First-principles data

Compound, Symmetry, Functional, Remark, "μ_h (∥ c, 300 K) [cm2/V·s]"
B3N2P, I-4m2, PBEsol on HSE06 bands with spin–orbit coupling, doubtful, 37.89